Calculated properties

GaAuHf (space group P-6m2, No. 187) / HSE06 with spin–orbit coupling / thermopower S (undoped, a direction, 300 K) -6 μV/K / thermopower S (undoped, a direction, 600 K) -2 μV/K / thermopower S (undoped, a direction, 900 K) 4 μV/K / S_c (undoped, 300 K) -42 μV/K / S_c (undoped, 600 K) -61 μV/K / S_c (undoped, 900 K) -70 μV/K